Simulation summary

Calculations on CuGaSeTe (space group R3m) with r²SCAN with spin–orbit coupling (remark: The undoped crystal's own electrons and holes change the coefficient by 10 μV/K or more up to 10²⁰ per cm³ at 300 K, up to 10²¹ at 600 K and up to 10²¹ at 900 K, and the second set's often at heavier doping and lower temperature too. Those values, of which some even have their sign reversed, hang on the overlap, and on giving electrons and holes the same relaxation time. r2SCAN can close a real gap. HSE06 gives these bands no gap) yield a undoped conductivity over relaxation time (300 K) of 46 ×10¹⁸ per Ω m s, a undoped conductivity over relaxation time (600 K) of 54 ×10¹⁸ per Ω m s and a undoped conductivity over relaxation time (900 K) of 63 ×10¹⁸ per Ω m s.
Calculations on Ag3AsS3 (space group R3c) with DFT (r2SCAN) yield an electronic permittivity of 7.50, a refractive index of 2.74, a birefringence of 0.264, a reflectance below the gap of 0.216, an electronic polarisability of 24.8 Å³ per formula unit and a highest polar longitudinal frequency of 361 cm-1. Experimentally, Ag3AsS3 (R3c) has an electronic permittivity of 7.45 (proustite, in the basal plane, 295 K), a refractive index of 2.98 (single crystal, at 633 nm, light polarisation listed as parallel, [001] acoustic wave) and a size of the birefringence of 0.3 (proustite, at 589 nm).
Calculations on BaGe3Pd (space group I4mm) with DFT (r2SCAN) yield a mean phonon frequency (Ba) of 96 cm-1, a mean phonon frequency (Pd) of 125 cm-1 and a mean phonon frequency (Ge) of 135 cm-1.
Calculations on Nb3Se2 (space group I4/mmm) with DFT (r2SCAN) yield a resistivity at 300 K of 28.0 μΩ cm.